Calculated properties

According to harmonic transition-state theory on RPBE//rev-vdW-DF2, the reaction CH3OH* → CH3O* + H* on Rh(111) precovered with 6.0 CO per nm² (1.01 nm² cell) (remark: any barrier to entering the layer is left out) has a log10 of the probability of reaction per impinging gas molecule at 300 °C, provided the layer does not block it of -10.3.
At the HSE06 (relaxed in HSE06) level, interstitial O in non-crystalline In-Ga oxide of metal ratio In:Ga = 3:1 (site that at defect charge 0 hosts a peroxo group, with two O–In bonds of 2.09 and 2.23 Å from one O and two of 2.20 and 2.22 Å from the other) (remark: a learned potential made the glass; not checked against measurements, and a related check on crystals missed; one site in one model) shows a U_eff of -0.86 eV.
According to ωB97X-D3(BJ), gaseous HfCl4(NMe3)⁻ (doublet, anion of: tetrachloro(trimethylamine)hafnium) has a zero-point energy of 3.487 eV.
According to scalar-relativistic PBE0, the Cl–As pair (neutral atoms, isolated) (vs. E_cm, classical scattering on the repulsive part of V(r), lowest state found) (remark: not checked against measurements) has a MTCS at 100 eV of 3.67 Å², a MTCS at 300 eV of 2.12 Å², a MTCS at 1000 eV of 1.06 Å² and a MTCS at 3000 eV of 0.507 Å².
At the ωB97X-D3(BJ) level, gaseous Si(O)H(OH)⁺ (doublet, cation of: hydrido(hydroxo)oxosilicon) shows a distance from the Si centre to the nearest ligand O atom of 1.558 Å, a longest Si(center)–O(ligand) distance of 1.623 Å, a centre-to-ligand Si–H distance of 1.459 Å, a minimum bond angle θ(H–Si–O) of 118 °, a largest ∠H–Si–O of 121 ° and an oxygen–silicon–oxygen angle of 122 °.
According to r²SCAN + Landauer transport, the contact between hcp Ru(0001) (bottom) and fcc Al(111) (top) (lowest layer listed first, strain within 2.2%, close-packed rows parallel) (remark: this method missed its lab check; an idealized interface) has a specific resistance (resistance × area) of 1.15 fΩ m², a ⟨R⟩ for electrons impinging from the bottom Ru lead of 66.6 %, a mean reflection coefficient for electrons arriving from the top Al layer of 61.6 % and an area-normalised Landauer conductance, G/A of 0.5558 ×10¹⁵ S/m².
At the LDA on r²SCAN geometries level, shear displacement of 1/2[1-10] across the (111) slip plane in AlSb (aluminium antimonide) [No. 216] (shuffle-set slip, 10×10²⁰ valence-band holes per cubic centimeter) (remark: not checked against measurements) shows an unstable stacking-fault energy, relaxed only along the normal of 780 mJ/m².
At the r²SCAN+rVV10 level, the etch step (*Si)2(*SiCl)SiCl + MeOH(g) → (*Si)2(*SiCl)Si(OCH3) + HCl(g) (MeOH replacing Cl) on Cl-terminated Si(100)-(2×1) (one Cl per dimer atom) (1.18 nm² supercell) (remark: not checked against measurements) shows an adsorption energy of the pre-reaction complex (negative if exothermic) of -0.20 eV, a ΔE (separated reactants → separated products) of 0.04 eV, an energy change on forming the adsorbed products from the separated reactants of 0.03 eV and a desorption energy E_des of the volatile product of 0.01 eV.
According to PBEsol, the step edge parallel to [011] between (100) terraces of TiN (titanium(III) nitride) [No. 225] (one-layer step without reconstruction, taken from a (3 -1 1) vicinal with 4.5 Å terraces, most stable PBEsol edge at the centre of the chemical potential window, lowest coordination at N (CN 3), 0.5 more N per period along the step than bulk and terraces account for, reported for the N atom of CN 3, counting neighbours out to 2.53 Å) has a z − z_bulk (z along the outward normal of the vicinal surface) of -0.19 Å and an average relative bond-length change Δd/d_bulk of -8.8 %.
At the TASK level, AgAlLi2 [No. 216] (remark: not checked against measurements) shows a ρ₀λ product (constant mean free path approximation) of 8.90 ×10⁻¹⁶ Ω m².
According to r²SCAN ΔSCF on r²SCAN+rVV10 geometries, an F atom (bonded to 3 W of the surface; one of 2 alike) of reacted SF6 (split into FS (on W) and 5 × F (on W)) on bare W(110) slab (surface coverage 0.88 nm⁻²) (remark: its lab check passed, but had no case like this; other products may be lower) has a F 1s core-electron binding energy (CEBE) from E_F on a scale anchored to one measured line of 684.64 eV.
According to r²SCAN, tetragonal (P42/nmc) Hf0.5Zr0.5O2:Gd with Gd at a cation-site fraction of 6.25% and compensating V_O at an O-site fraction of 1.56% (0 GPa, Hf15Zr15Gd2O63 quasirandom supercell, single configuration) (remark: not checked against measurements; the tetragonal cell has distorted in this method) has a smallest pseudocubic lattice constant of 5.112 Å, a second-longest pseudocubic lattice parameter of 5.116 Å and a longest pseudocubic lattice parameter of 5.199 Å.
According to LC-ωPBE-D3(BJ)/SMD//B3LYP-D4, Si–Ge bond cleavage in Si(GeH3)(OH)2-GeH3 (a cluster model of SiGe) by aqueous F⁻ in the presence of NH4⁺ (associative reaction path, 1 M etchant as a preformed complex, 3 added explicit waters) (remark: this method missed its lab check; ωB97M-V's barriers for Ge and SiGe are far above those from measured etch rates) has an activation free energy at 25 °C (largest rise from the reactants or any earlier minimum) of 53.9 kJ mol⁻¹ and a log10(k_Eyring/s⁻¹) per bond at 25 °C with 1 mol/L pre-associated etchant of 3.4.
According to PBEsol ΔSCF on r²SCAN+rVV10 geometries, a C atom (in a molecule with no bond to the surface; bonded to 3 H and Si; one of 3 alike) of intact adsorbed SiMe3(NMe2) on silanol-terminated SiO2 (α-cristobalite, (101) face) with 4.9 single ≡Si–OH sites per nm² (surface coverage 0.61 nm⁻²) (remark: its lab check passed, but had no case like this) has a BE(C 1s) relative to E_vac of the surface prior to adsorption (single-line experimental calibration) of 289.68 eV.
At the r²SCAN+rVV10 level, Y- and Nb-codoped o-HfO2 (Pca2₁), Y at 3.12% and Nb at 3.12% of the cation sublattice (0 GPa, Hf30YNbO64 quasirandom supercell, single configuration) shows an Y effective coordination number of 6.8, an average bond length l_av of Y of 2.255 Å, a Hf effective coordination number of 6.8, an average bond length l_av of Hf of 2.131 Å, a Nb effective coordination number of 6.5 and an average bond length l_av of Nb of 2.045 Å.
According to ωB97M-V//ωB97X-D3(BJ), gaseous RuMe3⁺ (cation of: trimethylruthenium) has a multiplicity of the most stable spin state of 3.
At the r²SCAN level, F at a vacancy trap on the Si sublattice of TiSi (titanium monosilicide) [No. 62] (F coordinated by 3 Ti) (remark: rough, from a coarse k-mesh) shows a defect relaxation volume of -0.5 Å^3.
At the one-shot HSE06 on r²SCAN+rVV10 orbitals and geometries level, a free-standing HfO2 slab (parent phase: polar orthorhombic Pca21, orientation: (100), cation layers: 6) (polar axis [001], H2O-covered surfaces (4 H2O/25 Å² each)) (remark: this method missed its lab check; some molecules are loosely bound and turn easily; sensitive to the arrangement of H; the k-mesh can miss a band edge) shows an ionization energy from the bulk VBM averaged over both surfaces of 6.39 eV.
At the r²SCAN-D4//ωB97X-D3(BJ) level, the reaction HCOOH(g) + e⁻ → HCO(g) + OH⁺(g) + 2e⁻ (parent molecule: formic acid) shows a thermodynamic threshold energy at 0 K of 17.54 eV.
According to r²SCAN, an O vacancy occupied by a single H atom in amorphous In-Ga-Zn-O (In:Ga:Zn = 1:3:6) (two H–Zn bonds (1.58 Å, 1.75 Å), first O neighbour of H at 2.57 Å, defect in the +1 charge state) (remark: a learned potential made the glass; this method's wavenumbers just missed their lab check) has a highest H vibrational frequency in the harmonic approximation of 1744 1/cm and a Bader charge on H of -0.41 e.
According to PBEsol ΔSCF on HSE06 geometries, a Si atom (bonded to 2 O at 1.64 to 1.67 Å and 2 Si at 2.33 to 2.38 Å; 2.4 Å from the defect's centre; 0.8 Å into the Si from the interface) at a Si vacancy (charge -1; spin moment 1 μB; 1.0 Å into the Si from the interface) in a stack of SiO2 on Si(110) (remark: atoms' shifts narrowly missed their lab check; one small model of the interface; the frozen core made Si's shifts 12% too large in test molecules) has a Si 2p ΔBE, initial-state part (with defect minus without, same atom) of 0.42 eV and a core-hole screening contribution to the Si 2p shift with respect to the same atom in the absence of the defect of 0.25 eV.
At the ωB97M-V/SMD//B3LYP-D4 with no outer waters level, aqueous [Co(C2H3N)(H2O)5]²⁺ (octahedral, quartet, ligand bound by 1 N; ligand, in any protonation state: acetonitrile) shows a WBI between Co and the ligand's donor N of 0.21, a minimum Co–water Wiberg bond order of 0.15 and a maximum cobalt–water bond order (Wiberg) of 0.16.
At the B2GP-PLYP-D3(BJ)//ωB97X-D3(BJ) level, gaseous GaMe2(nBu) (name: butyldimethylgallium) (remark: not checked against measurements) shows an adiabatic ionisation energy of 7.93 eV.
At the PBEsol on rescaled r²SCAN geometries level, Nb (columbium) [No. 229] (remark: not checked against measurements) shows a bulk Sharvin conductance per unit area in the [1-21] direction at room temperature of 1.93 ×10¹⁵ S/m².